ωB97X-D3(BJ) predicts that gaseous RhH2(C2H4)Cp has a dipole moment of 1.39 D.
scalar-relativistic r2SCAN predicts that an isolated pair of neutral N and Re atoms (lowest electronic state found, positive if the Re end is positive) has a dipole moment (0.5 Å apart) of -1.79 D, a dipole moment (0.6 Å apart) of -1.32 D, a dipole moment (0.7 Å apart) of 0.76 D, a dipole moment (0.8 Å apart) of 0.70 D, a dipole moment (0.9 Å apart) of -2.37 D and a dipole moment (1 Å apart) of -1.42 D.
rev-vdW-DF2 predicts that gaseous In(C9H19N)(C3HF6O)3 (C9H19N has SMILES CC1(C)CCCC(C)(C)N1, C3HF6O has SMILES [O-]C(C(F)(F)F)C(F)(F)F) (from the crystal with space group P21/c, 4 formula units per primitive cell) has a dipole moment of 9.49 D, a lowest harmonic wavenumber of 10 cm-1, a mean In-O bond length of 2.051 Å and a mean In-N bond length of 2.248 Å.
ωB97X-D3(BJ) predicts that gaseous SiH2(CH3)2 has a dipole moment of 0.83 D.
rev-vdW-DF2 predicts that gaseous AlC6H16NO, the monomer of Al2(C4H10NO)2(Me)4 (C4H10NO has SMILES CNCCC[O-]) (from the crystal with space group P21/c, 2 formula units per primitive cell) has a dipole moment of 5.24 D and a lowest harmonic wavenumber of 63 cm-1.
ωB97M-V without VV10//ωB97X-D3(BJ) gives gaseous SbCl (name: antimony monochloride) a dipole moment of 2.08 D.
ωB97X-D3(BJ) gives gaseous PtH2(acac)2 (acac: acetylacetonate) a dipole moment of 2.89 D.
PBE0-D3(BJ) gives gaseous W(vinyl)F5 a dipole moment of 2.83 D, a HOMO energy of -8.98 eV, a calculated HOMO-LUMO gap of 4.82 eV, a zero-point energy of 141.5 kJ/mol, a standard entropy at 298 K of 419 J/(mol K) and a harmonic wavenumber of the strongest infrared band of 697 cm-1.
scalar-relativistic r2SCAN predicts that the N–Sr pair (neutral atoms, isolated) (lowest electronic state found, positive when Sr carries the partial positive charge) has a dipole moment (1 Å apart) of 2.55 D, a dipole moment (1.1 Å apart) of 2.92 D, a dipole moment (1.2 Å apart) of 2.87 D, a dipole moment (1.3 Å apart) of 3.37 D, a dipole moment (1.4 Å apart) of 4.06 D and a dipole moment (1.5 Å apart) of 4.91 D.
PBE0-D3(BJ) gives gaseous GeCl4(NCMe) (NCMe: acetonitrile) a dipole moment of 3.46 D, a HOMO energy of -9.45 eV, a calculated HOMO-LUMO gap of 7.00 eV, a zero-point energy of 135.8 kJ/mol, a standard entropy at 298 K of 489 J/(mol K) and a harmonic wavenumber of the strongest infrared band of 450 cm-1.
PBE0-D3(BJ) gives gaseous ReCp(CO)2(PH3) a dipole moment of 4.40 D, a HOMO energy of -6.14 eV, a calculated HOMO-LUMO gap of 5.60 eV, a zero-point energy of 342.9 kJ/mol, a standard entropy at 298 K of 455 J/(mol K) and a harmonic wavenumber of the strongest infrared band of 2005 cm-1.
PBE0-D3(BJ) predicts that gaseous Cu(nacnac)(NCMe) (NCMe: acetonitrile, nacnac: N,N'-dimethyl-2,4-pentanediiminato) has a dipole moment of 5.88 D, a HOMO energy of -4.58 eV, a calculated HOMO-LUMO gap of 4.01 eV, a zero-point energy of 630.6 kJ/mol, a standard entropy at 298 K of 553 J/(mol K) and a harmonic wavenumber of the strongest infrared band of 1543 cm-1.